Relaxed structures from a DFT study of W on Ge's site in Ge (Fd-3m)

They can include metastable forms and reference structures, such as a clean host or a free molecule. Learned potentials proposed many of the starting structures, and made any amorphous part.

A periodic cell (Ge215W, charge -1, net moment 1 μB), relaxed in HSE06:
216
Lattice="-16.9712 0.0001 0 -0.0001 16.9732 0 0 0 -16.9735" pbc="T T T"
Ge -16.264 0.707 -16.266
Ge -10.607 0.708 -16.266
Ge -4.95 0.707 -16.266
Ge -13.427 3.528 -16.266
Ge -7.787 3.527 -16.266
Ge -2.122 3.54 -16.266
Ge -10.607 6.366 -16.266
Ge -4.951 6.355 -16.287
Ge -13.445 9.194 -16.266
Ge -7.77 9.194 -16.266
W -2.122 9.193 -16.267
Ge -16.263 12.032 -16.287
Ge -10.607 12.022 -16.266
Ge -2.121 14.847 -16.266
Ge -13.427 14.86 -16.266
Ge -7.787 14.86 -16.266
Ge -16.263 6.355 -16.245
Ge -4.951 12.032 -16.245
Ge -12.018 2.117 -14.851
Ge -6.364 2.122 -14.851
Ge -0.708 2.123 -14.853
Ge -14.841 4.935 -14.856
Ge -9.194 4.95 -14.852
Ge -3.536 4.956 -14.853
Ge -12.025 7.781 -14.854
Ge -6.357 7.77 -14.858
Ge -14.857 10.618 -14.858
Ge -9.189 10.607 -14.854
Ge -12.02 13.438 -14.852
Ge -0.707 13.431 -14.853
Ge -6.373 13.452 -14.856
Ge -14.85 16.265 -14.851
Ge -9.196 16.271 -14.851
Ge -3.535 16.265 -14.853
Ge -0.697 7.802 -14.84
Ge -3.545 10.586 -14.841
Ge -13.435 0.705 -13.437
Ge -7.779 0.709 -13.437
Ge -2.121 0.707 -13.437
Ge -16.262 3.533 -13.436
Ge -10.608 3.537 -13.437
Ge -4.946 3.541 -13.441
Ge -13.439 6.364 -13.44
Ge -7.776 6.366 -13.442
Ge -2.102 6.355 -13.436
Ge -16.251 9.202 -13.425
Ge -10.607 9.194 -13.439
Ge -4.962 9.185 -13.426
Ge -13.438 12.022 -13.442
Ge -7.775 12.024 -13.44
Ge -2.141 12.032 -13.436
Ge -16.268 14.847 -13.441
Ge -10.606 14.851 -13.437
Ge -4.952 14.855 -13.436
Ge -14.849 2.12 -12.022
Ge -9.193 2.123 -12.023
Ge -3.537 2.123 -12.024
Ge -0.711 4.936 -12.014
Ge -12.023 4.952 -12.024
Ge -6.363 4.952 -12.025
Ge -14.843 7.783 -12.016
Ge -9.192 7.779 -12.025
Ge -3.53 7.77 -12.03
Ge -12.022 10.609 -12.025
Ge -6.371 10.605 -12.017
Ge -0.713 10.617 -12.03
Ge -14.852 13.435 -12.025
Ge -9.191 13.435 -12.024
Ge -3.531 13.452 -12.014
Ge -12.021 16.264 -12.023
Ge -6.365 16.268 -12.022
Ge -0.706 16.265 -12.023
Ge -16.264 0.705 -10.608
Ge -10.607 0.707 -10.609
Ge -4.95 0.709 -10.608
Ge -13.436 3.537 -10.609
Ge -7.777 3.538 -10.61
Ge -2.121 3.528 -10.601
Ge -16.267 6.364 -10.612
Ge -10.607 6.366 -10.61
Ge -4.945 6.366 -10.611
Ge -13.43 9.194 -10.603
Ge -7.783 9.193 -10.604
Ge -2.121 9.194 -10.617
Ge -16.269 12.022 -10.611
Ge -10.607 12.022 -10.61
Ge -4.947 12.024 -10.612
Ge -13.437 14.849 -10.61
Ge -7.778 14.851 -10.609
Ge -2.122 14.86 -10.6
Ge -12.021 2.122 -9.194
Ge -6.364 2.124 -9.194
Ge -0.706 2.117 -9.191
Ge -3.536 4.95 -9.193
Ge -14.851 4.952 -9.196
Ge -9.192 4.952 -9.194
Ge -12.019 7.779 -9.192
Ge -6.362 7.779 -9.195
Ge -0.709 7.781 -9.197
Ge -14.852 10.609 -9.195
Ge -9.195 10.609 -9.192
Ge -3.534 10.607 -9.198
Ge -12.022 13.436 -9.194
Ge -6.363 13.435 -9.196
Ge -0.707 13.438 -9.193
Ge -14.85 16.264 -9.194
Ge -9.193 16.265 -9.194
Ge -3.537 16.271 -9.191
Ge -13.436 0.707 -7.78
Ge -7.778 0.707 -7.78
Ge -2.121 0.708 -7.78
Ge -16.264 3.537 -7.781
Ge -10.607 3.537 -7.78
Ge -4.95 3.537 -7.778
Ge -13.436 6.365 -7.779
Ge -7.777 6.366 -7.78
Ge -2.121 6.366 -7.779
Ge -16.265 9.194 -7.779
Ge -10.607 9.194 -7.78
Ge -4.949 9.194 -7.78
Ge -13.437 12.022 -7.78
Ge -7.777 12.022 -7.78
Ge -2.121 12.022 -7.779
Ge -16.264 14.851 -7.778
Ge -10.607 14.851 -7.78
Ge -4.95 14.851 -7.781
Ge -14.85 2.123 -6.365
Ge -9.193 2.122 -6.365
Ge -3.537 2.117 -6.368
Ge -0.707 4.949 -6.366
Ge -12.022 4.951 -6.365
Ge -6.363 4.952 -6.363
Ge -14.852 7.778 -6.364
Ge -9.195 7.779 -6.368
Ge -3.534 7.781 -6.362
Ge -12.019 10.608 -6.367
Ge -6.363 10.609 -6.364
Ge -0.709 10.606 -6.361
Ge -14.851 13.435 -6.363
Ge -9.192 13.436 -6.365
Ge -3.536 13.438 -6.366
Ge -12.022 16.265 -6.365
Ge -6.365 16.264 -6.365
Ge -0.706 16.271 -6.368
Ge -16.264 0.709 -4.951
Ge -10.607 0.707 -4.95
Ge -4.95 0.705 -4.951
Ge -7.778 3.537 -4.95
Ge -2.121 3.528 -4.959
Ge -13.431 9.193 -4.955
Ge -7.784 9.195 -4.956
Ge -13.436 14.851 -4.95
Ge -2.121 14.86 -4.959
Ge -13.437 3.538 -4.949
Ge -16.269 6.366 -4.948
Ge -10.607 6.365 -4.95
Ge -4.947 6.364 -4.947
Ge -2.122 9.194 -4.942
Ge -16.267 12.024 -4.947
Ge -10.607 12.022 -4.95
Ge -4.946 12.022 -4.948
Ge -7.777 14.849 -4.949
Ge -12.021 2.123 -3.536
Ge -6.365 2.12 -3.537
Ge -0.706 2.123 -3.536
Ge -3.532 4.935 -3.545
Ge -14.851 4.952 -3.534
Ge -9.191 4.952 -3.535
Ge -12.022 7.778 -3.534
Ge -6.371 7.783 -3.543
Ge -0.713 7.77 -3.529
Ge -14.843 10.605 -3.543
Ge -9.192 10.609 -3.534
Ge -3.53 10.617 -3.529
Ge -12.023 13.435 -3.535
Ge -6.363 13.435 -3.534
Ge -0.712 13.452 -3.545
Ge -14.849 16.268 -3.537
Ge -9.193 16.264 -3.536
Ge -3.537 16.265 -3.536
Ge -13.435 0.709 -2.122
Ge -7.779 0.705 -2.122
Ge -2.121 0.707 -2.122
Ge -16.268 3.541 -2.118
Ge -10.606 3.537 -2.122
Ge -4.952 3.533 -2.123
Ge -13.438 6.366 -2.117
Ge -7.775 6.364 -2.119
Ge -2.141 6.355 -2.123
Ge -16.251 9.185 -2.134
Ge -10.607 9.194 -2.12
Ge -4.963 9.202 -2.134
Ge -13.439 12.024 -2.119
Ge -7.776 12.022 -2.117
Ge -2.102 12.032 -2.123
Ge -4.946 14.847 -2.118
Ge -16.262 14.855 -2.123
Ge -10.608 14.851 -2.122
Ge -14.85 2.123 -0.708
Ge -9.196 2.117 -0.708
Ge -3.535 2.122 -0.706
Ge -12.02 4.95 -0.707
Ge -6.373 4.935 -0.704
Ge -0.707 4.956 -0.706
Ge -14.857 7.77 -0.701
Ge -9.19 7.781 -0.706
Ge -3.546 7.801 -0.719
Ge -12.025 10.607 -0.705
Ge -6.357 10.618 -0.701
Ge -0.697 10.585 -0.719
Ge -9.194 13.438 -0.707
Ge -3.536 13.431 -0.706
Ge -14.841 13.452 -0.703
Ge -12.018 16.271 -0.708
Ge -6.364 16.265 -0.708
Ge -0.708 16.265 -0.706

A periodic cell (Ge215W, net moment 2 μB), relaxed in HSE06:
216
Lattice="-16.9712 0.0001 0 -0.0001 16.9732 0 0 0 -16.9735" pbc="T T T"
Ge -16.264 0.708 -16.267
Ge -10.604 0.71 -16.265
Ge -4.95 0.708 -16.266
Ge -13.435 3.536 -16.266
Ge -7.781 3.534 -16.265
Ge -2.121 3.536 -16.267
Ge -16.263 6.364 -16.266
Ge -10.606 6.365 -16.266
Ge -4.96 6.355 -16.265
Ge -13.434 9.193 -16.266
Ge -7.778 9.195 -16.267
Ge -10.606 12.023 -16.267
Ge -4.951 12.024 -16.266
Ge -13.425 14.862 -16.264
Ge -7.779 14.852 -16.266
Ge -2.122 14.853 -16.266
Ge -2.141 9.174 -16.246
Ge -16.243 12.044 -16.246
Ge -12.021 2.122 -14.851
Ge -6.364 2.122 -14.851
Ge -0.707 2.122 -14.852
Ge -3.536 4.949 -14.852
Ge -14.849 4.95 -14.851
Ge -9.193 4.95 -14.851
Ge -12.02 7.779 -14.852
Ge -6.366 7.78 -14.852
Ge -9.192 10.608 -14.852
Ge -12.019 13.438 -14.852
Ge -6.365 13.438 -14.852
Ge -14.85 16.268 -14.852
Ge -9.192 16.267 -14.851
Ge -3.536 16.267 -14.852
Ge -0.705 7.767 -14.839
Ge -14.836 10.607 -14.839
Ge -3.548 10.61 -14.839
Ge -0.708 13.451 -14.839
Ge -13.435 0.708 -13.437
Ge -7.778 0.707 -13.437
Ge -2.122 0.708 -13.437
Ge -16.263 3.535 -13.437
Ge -10.607 3.536 -13.437
Ge -4.95 3.536 -13.437
Ge -13.435 6.365 -13.438
Ge -7.779 6.365 -13.437
Ge -2.123 6.355 -13.427
Ge -16.263 9.193 -13.436
Ge -10.606 9.194 -13.437
Ge -4.96 9.192 -13.427
Ge -13.425 12.025 -13.427
Ge -7.779 12.023 -13.437
Ge -2.122 12.024 -13.436
Ge -16.262 14.862 -13.427
Ge -10.607 14.852 -13.437
Ge -4.95 14.852 -13.438
Ge -14.849 2.122 -12.023
Ge -9.193 2.122 -12.023
Ge -3.536 2.122 -12.023
Ge -0.705 4.945 -12.017
Ge -12.021 4.951 -12.023
Ge -6.364 4.951 -12.023
Ge -14.849 7.779 -12.022
Ge -9.193 7.779 -12.023
Ge -3.536 7.78 -12.021
Ge -12.015 10.607 -12.017
Ge -6.37 10.611 -12.017
Ge -0.707 10.609 -12.024
Ge -14.849 13.438 -12.021
Ge -9.192 13.438 -12.023
Ge -3.536 13.438 -12.022
Ge -12.021 16.267 -12.023
Ge -6.364 16.266 -12.023
Ge -0.709 16.272 -12.017
Ge -16.263 0.71 -10.606
Ge -10.607 0.708 -10.608
Ge -4.95 0.707 -10.609
Ge -13.435 3.536 -10.609
Ge -7.778 3.536 -10.608
Ge -2.122 3.534 -10.606
Ge -16.263 6.365 -10.608
Ge -10.607 6.365 -10.609
Ge -4.95 6.365 -10.608
Ge -13.435 9.194 -10.608
Ge -7.781 9.193 -10.606
Ge -2.121 9.195 -10.608
Ge -16.264 12.023 -10.608
Ge -10.604 12.024 -10.606
Ge -4.95 12.023 -10.608
Ge -13.435 14.853 -10.608
Ge -7.778 14.852 -10.609
Ge -2.122 14.852 -10.608
Ge -12.021 2.122 -9.194
Ge -6.364 2.122 -9.194
Ge -0.707 2.122 -9.194
Ge -14.849 4.95 -9.194
Ge -9.193 4.951 -9.194
Ge -3.536 4.95 -9.194
Ge -12.021 7.779 -9.194
Ge -6.364 7.779 -9.194
Ge -0.707 7.779 -9.194
Ge -14.849 10.608 -9.194
Ge -9.193 10.608 -9.194
Ge -3.536 10.608 -9.194
Ge -12.021 13.438 -9.194
Ge -6.365 13.438 -9.194
Ge -0.707 13.438 -9.194
Ge -14.849 16.267 -9.194
Ge -9.193 16.266 -9.194
Ge -3.536 16.267 -9.194
Ge -13.435 0.707 -7.78
Ge -7.778 0.708 -7.78
Ge -2.123 0.71 -7.782
Ge -16.263 3.534 -7.782
Ge -10.607 3.536 -7.78
Ge -4.95 3.536 -7.78
Ge -13.435 6.364 -7.78
Ge -7.778 6.365 -7.78
Ge -2.122 6.365 -7.781
Ge -16.264 9.194 -7.78
Ge -10.604 9.193 -7.782
Ge -4.95 9.194 -7.781
Ge -13.435 12.023 -7.781
Ge -7.781 12.024 -7.782
Ge -2.121 12.022 -7.78
Ge -16.264 14.852 -7.781
Ge -10.607 14.852 -7.78
Ge -4.951 14.852 -7.78
Ge -14.849 2.122 -6.365
Ge -9.193 2.122 -6.365
Ge -3.536 2.122 -6.366
Ge -0.709 4.945 -6.371
Ge -12.021 4.951 -6.365
Ge -6.364 4.951 -6.365
Ge -14.849 7.779 -6.367
Ge -9.192 7.779 -6.366
Ge -3.536 7.779 -6.366
Ge -12.015 10.611 -6.371
Ge -6.37 10.606 -6.371
Ge -0.707 10.609 -6.365
Ge -14.849 13.438 -6.366
Ge -9.193 13.438 -6.365
Ge -3.536 13.437 -6.367
Ge -12.021 16.266 -6.365
Ge -6.364 16.266 -6.365
Ge -0.705 16.272 -6.371
Ge -16.263 0.708 -4.951
Ge -10.607 0.707 -4.951
Ge -4.95 0.708 -4.951
Ge -13.435 3.536 -4.951
Ge -7.778 3.536 -4.951
Ge -2.122 3.535 -4.951
Ge -16.262 6.355 -4.961
Ge -10.607 6.364 -4.951
Ge -4.95 6.365 -4.951
Ge -13.425 9.192 -4.961
Ge -7.779 9.194 -4.951
Ge -2.122 9.193 -4.952
Ge -16.263 12.024 -4.952
Ge -10.606 12.023 -4.951
Ge -4.96 12.025 -4.961
Ge -13.436 14.852 -4.951
Ge -7.779 14.852 -4.951
Ge -2.123 14.862 -4.961
Ge -12.021 2.122 -3.537
Ge -6.364 2.122 -3.537
Ge -0.707 2.122 -3.537
Ge -14.849 4.949 -3.536
Ge -9.192 4.95 -3.537
Ge -3.536 4.95 -3.537
Ge -12.019 7.779 -3.536
Ge -6.365 7.779 -3.537
Ge -0.708 7.766 -3.55
Ge -14.837 10.61 -3.549
Ge -9.193 10.608 -3.537
Ge -3.549 10.607 -3.55
Ge -12.02 13.438 -3.537
Ge -6.366 13.438 -3.536
Ge -0.706 13.45 -3.549
Ge -14.849 16.267 -3.537
Ge -9.193 16.266 -3.537
Ge -3.536 16.268 -3.536
Ge -13.435 0.708 -2.122
Ge -7.781 0.71 -2.123
Ge -2.121 0.708 -2.121
Ge -16.264 3.536 -2.121
Ge -10.604 3.534 -2.123
Ge -4.95 3.535 -2.122
Ge -13.425 6.355 -2.124
Ge -7.779 6.365 -2.122
Ge -2.122 6.364 -2.123
Ge -16.243 9.173 -2.142
Ge -10.606 9.194 -2.121
Ge -4.951 9.193 -2.123
Ge -13.434 12.024 -2.123
Ge -7.779 12.023 -2.121
Ge -2.142 12.043 -2.142
Ge -16.263 14.853 -2.123
Ge -10.606 14.852 -2.122
Ge -4.96 14.862 -2.124
Ge -14.849 2.122 -0.707
Ge -9.193 2.122 -0.707
Ge -3.536 2.122 -0.707
Ge -12.015 4.945 -0.705
Ge -6.37 4.945 -0.71
Ge -0.707 4.951 -0.707
Ge -14.836 7.767 -0.706
Ge -9.192 7.779 -0.707
Ge -3.548 7.767 -0.709
Ge -12.021 10.609 -0.707
Ge -6.363 10.609 -0.707
W -0.707 10.609 -0.708
Ge -9.193 13.438 -0.707
Ge -14.837 13.45 -0.709
Ge -3.549 13.451 -0.706
Ge -12.015 16.272 -0.709
Ge -6.37 16.272 -0.705
Ge -0.707 16.266 -0.707

A periodic cell (Ge215W, charge -1, net moment 1 μB), relaxed in HSE06:
216
Lattice="-16.9712 0.0001 0 -0.0001 16.9732 0 0 0 -16.9735" pbc="T T T"
Ge -16.266 0.704 -16.268
Ge -10.605 0.71 -16.266
Ge -4.948 0.706 -16.265
Ge -13.438 3.537 -16.265
Ge -7.781 3.534 -16.266
Ge -2.12 3.54 -16.268
Ge -16.27 6.373 -16.257
Ge -10.608 6.367 -16.265
Ge -4.956 6.359 -16.27
Ge -13.443 9.2 -16.257
Ge -7.775 9.196 -16.268
Ge -2.132 9.184 -16.288
Ge -16.253 12.033 -16.289
Ge -10.611 12.021 -16.268
Ge -4.942 12.017 -16.257
Ge -7.778 14.85 -16.265
Ge -2.115 14.844 -16.257
Ge -13.429 14.858 -16.27
Ge -12.022 2.122 -14.852
Ge -6.363 2.122 -14.852
Ge -0.707 2.122 -14.853
Ge -14.854 4.953 -14.853
Ge -9.193 4.952 -14.852
Ge -3.533 4.954 -14.851
Ge -12.024 7.784 -14.853
Ge -6.36 7.782 -14.851
Ge -9.193 10.609 -14.853
Ge -12.025 13.435 -14.851
Ge -6.362 13.433 -14.853
Ge -14.852 16.263 -14.851
Ge -9.193 16.265 -14.852
Ge -3.531 16.264 -14.853
Ge -0.728 7.778 -14.842
Ge -14.849 10.628 -14.842
Ge -3.537 10.589 -14.842
Ge -0.686 13.438 -14.842
Ge -13.437 0.705 -13.439
Ge -7.778 0.707 -13.438
Ge -2.121 0.708 -13.436
Ge -16.264 3.535 -13.436
Ge -10.607 3.537 -13.438
Ge -4.949 3.538 -13.439
Ge -13.437 6.367 -13.439
Ge -7.776 6.367 -13.439
Ge -2.117 6.356 -13.422
Ge -16.265 9.194 -13.443
Ge -10.606 9.194 -13.436
Ge -4.958 9.198 -13.422
Ge -13.427 12.019 -13.422
Ge -7.779 12.023 -13.436
Ge -2.121 12.023 -13.443
Ge -16.268 14.861 -13.422
Ge -10.609 14.85 -13.439
Ge -4.948 14.85 -13.439
Ge -14.85 2.121 -12.023
Ge -9.193 2.122 -12.024
Ge -3.536 2.123 -12.023
Ge -0.707 4.942 -12.014
Ge -12.023 4.952 -12.025
Ge -6.364 4.951 -12.023
Ge -14.853 7.783 -12.027
Ge -9.191 7.78 -12.023
Ge -3.537 7.778 -12.02
Ge -12.013 10.609 -12.014
Ge -6.372 10.608 -12.014
Ge -0.707 10.608 -12.027
Ge -14.848 13.439 -12.02
Ge -9.194 13.437 -12.023
Ge -3.532 13.434 -12.027
Ge -12.022 16.266 -12.023
Ge -6.363 16.265 -12.025
Ge -0.707 16.274 -12.014
Ge -16.263 0.711 -10.603
Ge -10.607 0.707 -10.609
Ge -4.95 0.708 -10.61
Ge -13.435 3.536 -10.61
Ge -7.778 3.537 -10.609
Ge -2.122 3.533 -10.603
Ge -16.263 6.366 -10.609
Ge -10.607 6.365 -10.61
Ge -4.951 6.364 -10.606
Ge -13.436 9.193 -10.609
Ge -7.782 9.193 -10.604
Ge -2.12 9.195 -10.609
Ge -16.265 12.022 -10.609
Ge -10.604 12.024 -10.604
Ge -4.949 12.024 -10.609
Ge -13.435 14.853 -10.606
Ge -7.779 14.852 -10.61
Ge -2.122 14.851 -10.609
Ge -12.021 2.122 -9.194
Ge -6.364 2.122 -9.194
Ge -0.707 2.122 -9.194
Ge -14.849 4.951 -9.196
Ge -9.193 4.951 -9.194
Ge -3.536 4.95 -9.192
Ge -12.021 7.779 -9.196
Ge -6.364 7.779 -9.192
Ge -0.707 7.78 -9.194
Ge -14.85 10.609 -9.194
Ge -9.193 10.609 -9.194
Ge -3.536 10.608 -9.194
Ge -12.021 13.438 -9.192
Ge -6.364 13.438 -9.196
Ge -0.707 13.437 -9.194
Ge -14.849 16.267 -9.192
Ge -9.193 16.266 -9.194
Ge -3.536 16.266 -9.196
Ge -13.435 0.708 -7.778
Ge -7.778 0.707 -7.779
Ge -2.122 0.711 -7.784
Ge -16.263 3.533 -7.784
Ge -10.607 3.537 -7.779
Ge -4.95 3.536 -7.778
Ge -13.435 6.364 -7.781
Ge -7.779 6.365 -7.778
Ge -2.122 6.366 -7.779
Ge -16.265 9.195 -7.778
Ge -10.604 9.193 -7.784
Ge -4.949 9.193 -7.778
Ge -13.436 12.024 -7.778
Ge -7.782 12.024 -7.784
Ge -2.12 12.022 -7.778
Ge -16.263 14.851 -7.779
Ge -10.607 14.852 -7.778
Ge -4.951 14.853 -7.781
Ge -14.85 2.123 -6.364
Ge -9.193 2.122 -6.364
Ge -3.536 2.121 -6.364
Ge -0.707 4.943 -6.374
Ge -12.022 4.951 -6.364
Ge -6.363 4.952 -6.363
Ge -14.848 7.778 -6.368
Ge -9.194 7.78 -6.364
Ge -3.532 7.783 -6.36
Ge -12.013 10.608 -6.373
Ge -6.372 10.609 -6.374
Ge -0.707 10.608 -6.361
Ge -14.854 13.434 -6.36
Ge -9.191 13.438 -6.364
Ge -3.537 13.439 -6.368
Ge -12.023 16.265 -6.363
Ge -6.364 16.266 -6.364
Ge -0.707 16.274 -6.374
Ge -16.264 0.709 -4.951
Ge -2.121 3.535 -4.951
Ge -16.268 6.356 -4.966
Ge -13.427 9.198 -4.966
Ge -7.779 9.194 -4.951
Ge -10.606 12.023 -4.951
Ge -4.959 12.019 -4.966
Ge -2.117 14.861 -4.966
Ge -10.607 0.707 -4.95
Ge -4.949 0.706 -4.949
Ge -13.437 3.538 -4.949
Ge -7.778 3.537 -4.95
Ge -10.609 6.366 -4.948
Ge -4.948 6.367 -4.949
Ge -2.121 9.194 -4.945
Ge -16.265 12.023 -4.945
Ge -13.437 14.85 -4.949
Ge -7.776 14.851 -4.949
Ge -12.022 2.122 -3.535
Ge -6.363 2.122 -3.535
Ge -0.707 2.122 -3.535
Ge -14.852 4.954 -3.537
Ge -9.193 4.952 -3.535
Ge -3.531 4.953 -3.535
Ge -12.025 7.782 -3.537
Ge -6.362 7.784 -3.535
Ge -0.686 7.778 -3.546
Ge -14.849 10.589 -3.546
Ge -9.193 10.609 -3.535
Ge -3.537 10.628 -3.546
Ge -12.024 13.433 -3.535
Ge -6.361 13.435 -3.537
Ge -0.728 13.438 -3.546
Ge -14.855 16.264 -3.535
Ge -9.193 16.265 -3.535
Ge -3.533 16.263 -3.537
Ge -13.438 0.706 -2.123
Ge -7.781 0.71 -2.122
Ge -2.12 0.704 -2.12
Ge -16.266 3.54 -2.12
Ge -10.605 3.534 -2.122
Ge -4.948 3.537 -2.123
Ge -13.429 6.359 -2.118
Ge -7.777 6.367 -2.122
Ge -2.115 6.373 -2.131
Ge -16.253 9.184 -2.099
Ge -10.61 9.196 -2.12
Ge -4.942 9.2 -2.131
Ge -13.443 12.017 -2.131
Ge -7.775 12.021 -2.12
Ge -2.133 12.033 -2.099
Ge -16.27 14.845 -2.131
Ge -10.608 14.85 -2.123
Ge -4.957 14.859 -2.118
Ge -14.851 2.122 -0.707
Ge -9.193 2.122 -0.707
Ge -3.534 2.122 -0.707
Ge -12.016 4.946 -0.706
Ge -6.369 4.946 -0.708
Ge -0.707 4.959 -0.707
Ge -14.838 7.767 -0.699
Ge -9.193 7.781 -0.707
Ge -3.548 7.767 -0.716
Ge -12.03 10.609 -0.707
Ge -6.355 10.609 -0.707
W -0.707 10.608 -0.708
Ge -9.193 13.436 -0.707
Ge -14.838 13.45 -0.716
Ge -3.548 13.45 -0.699
Ge -12.017 16.271 -0.708
Ge -6.369 16.271 -0.706
Ge -0.707 16.257 -0.707
